{"compound": "Se4SnZr", "space_group": "P-4m2, No. 115", "system": "4 GPa", "method": "LDA", "density of states within about 0.2 eV of the Fermi level [states/eV per atom]": 0.189}
{"compound": "HfO8PbSi2", "space_group": "I-4m2, No. 119", "method": "HSE06@PBE", "calculated band gap [eV]": 2.7}
{"compound": "LiCo3C", "space_group": "Pm-3m", "method": "GGA-PBE", "bulk modulus [GPa]": 183}
{"compound": "Ge2SiZr", "space_group": "P3m1, No. 156", "method": "MACE-MPA-0 (machine-learned potential)", "volume [Å³ per atom]": 24}
{"compound": "ScBiFe2O6", "space_group": "R3", "method": "GGA-PBE", "volume [Å³ per atom]": 12}
{"compound": "m-hafnium oxide", "system": "(001) plane strained biaxially by +3%", "method": "HSE06@PBE", "calculated band gap [eV]": 5.8, "experiment": "unstrained HfO2 (monoclinic, P21/c): band gap = 5.7 eV"}
{"compound": "GaGeLi", "space_group": "P6_3mc, No. 186", "system": "(0001) plane strained biaxially by +2%", "method": "rSCAN", "energy relative to the unstrained cell [meV/atom]": 6.904, "mean in-plane stress, positive in tension [GPa]": 3.067}
{"compound": "Al4Ga4NP7", "space_group": "Cm, No. 8", "method": "PBE+D3(BJ)", "volume [Å³ per atom]": 19}